DFT results

Cs4IrO4 (space group C2/m), (010) surface, 10.0 Å film by PBEsol => surface energy 0.4 J/m2
AgRb₅As₂ (112̄0) (space group R3̄m, No. 166), 8.9 Å thick film by PBEsol => surface energy 0.3 J/m2
Ni₃Rh (100) (space group I4/mmm, No. 139), 5.3 Å thick film by HSE06 (remark: doubtful: it includes the strain energy of another functional's geometry) => surface energy 1.7 J/m2
Mg2AgGaSe4 (space group I-42m), (100) surface, 6.0 Å film by r2SCAN => surface energy 0.7 J/m2